First-principles data

crystal  space group  system  theory  remark  result  experiment
monoclinic NbTa3O10  Pm, No. 6  neutral vacant oxygen site (site 3 of 10), supercell size: 28 atoms  r2SCAN  -  computed widest gap near the Fermi level 2.899 eV; computed gap between filled and empty levels 0.214 eV  -
Sc2TaNbO8  P2  -  PBE  -  electron effective mass 1.99 m_e  -
(1 0 0)-oriented orthorhombic NiGe surface  Pnma, No. 62  8.0 Å thin film  LDA  doubtful: it includes the strain energy of another functional's geometry  surface energy 2.27 J/m2  -
tetragonal Al2Sc3N5  I4/mmm, No. 139  -  PET-MAD-S 1.6+D3(BJ) (machine-learned potential)  -  formation energy -1.86 eV/atom  -
(1 1 0)-oriented tetragonal Ca3BN3 surface  P4/mmm, No. 123  12.6 Å thin film  PET-OMat-S (machine-learned potential)  -  surface energy 0.57 J/m2  -
Co2AgCu4  C2/m  -  PET-OMat-S (machine-learned potential)  -  shear modulus (Hill average) 48.96 GPa; Young's modulus (Hill average) 131.6 GPa; Poisson's ratio (Hill average) 0.344; longitudinal speed of sound in a polycrystal 4.746 km/s; transverse speed of sound in a polycrystal 2.317 km/s; elastic Debye temperature 334.0 K  -
trigonal Pb3S2Se  P-3m1, No. 164  neutral vacant lead site (next to 3 S and 3 Se), 24-site supercell, all Δμ = 0 relative to the elemental phases  r2SCAN  -  formation energy 2.59 eV  -
theta-TaN  P-6m2, No. 187  -  PBEsol  -  formation energy -1.36 eV/atom  TaN (phase not stated): formation enthalpy -58.2 kcal/mol (298 K)
WMoSe2Te2  P3m1  S substituting for Se (site 1 of 4), 1 in 12  LDA  -  computed widest gap near the Fermi level 0.327 eV; computed gap between filled and empty levels 0.327 eV  -
(1 1 0)-oriented zinc-blende GaN surface  -  11.3 Å thin film  PBE  -  electron affinity 4.32 eV  GaN (P63mc): electron affinity 4 eV
trigonal Zr2S3Se  P3m1, No. 156  neutral selenium-on-sulfur antisite defect (site 1 of 3), supercell size: 24 atoms  PBE+D3(BJ)  -  computed widest gap near the Fermi level 0.350 eV; computed gap between filled and empty levels 0.350 eV  -
orthorhombic Pt2GeSi  Pmma, No. 51  -  LDA (VWN)  -  density of states within about 0.2 eV of the Fermi level 0.184 states/eV per atom  -
NbRuAl2  I-4m2  -  PET-OMAD-S (machine-learned potential)  -  formation energy -0.35 eV/atom  -
tetragonal PtCo3Fe4  P4/mmm, No. 123  -  optB88-vdW  -  magnetic moment 2.11 μB/atom  -
(0 0 1)-oriented orthorhombic Ge surface  Cmcm, No. 63  slab thickness 6.6 Å, H-passivated  r2SCAN  -  ionization potential 4.48 eV  -
YInSSe2  R3m  sheet, 1 layer  PBE+D3(BJ)  doubtful  electron affinity 5.28 eV  -
orthorhombic Pb3SSe2  Immm, No. 71  -  PBEsol  -  volume 27.4 Å³/atom  -
(0001)-oriented α-Ti surface  P63/mmc, No. 194  9.2 Å thin film  MEAM (force field)  -  surface energy 2.14 J/m2  Ti (P63/mmc): mean surface energy 1.7 J/m²
hexagonal Ge3C  P63mc, No. 186  neutral interstitial copper atom, supercell size: 32 atoms  GFN1-xTB (tight binding)  -  density of states within about 0.4 eV of the Fermi level 0.178 states/eV per atom  -
(11-20)-oriented hexagonal NiSb surface  -  7.8 Å thin film  LDA  -  density of states within about 0.4 eV of the Fermi level 0.632 states/eV per atom  -
MnPSe3  C2/m  sheet, 1 layer  SevenNet-0 (machine-learned potential)  doubtful: it includes the strain energy of another functional's geometry  formation energy -0.28 eV/atom  -
trigonal HfSSe  P3m1, No. 156  yttrium atom occupying a hafnium lattice site, 1 in every 9 substituted  PBE+D3(BJ)  -  lattice constant a 3.687 Å; lattice constant c 5.868 Å; mean distance from the doped site to its 6 nearest neighbours 2.740 Å; change in volume per atom 0.727 %  -
KFe2S3  Cmcm  (110) surface, 6.7 Å film  PBEsol  doubtful  mean distance to the nearest neighbour 2.276 Å; distance between the film's outermost nuclei 5.294 Å; shortest distance between two atoms 2.087 Å  -
Pb2Cd2SSe3  Pm  -  MACE-MPA-0 (machine-learned potential)  -  shear modulus (Hill average) 16.96 GPa; Young's modulus (Hill average) 45.21 GPa; Poisson's ratio (Hill average) 0.333  -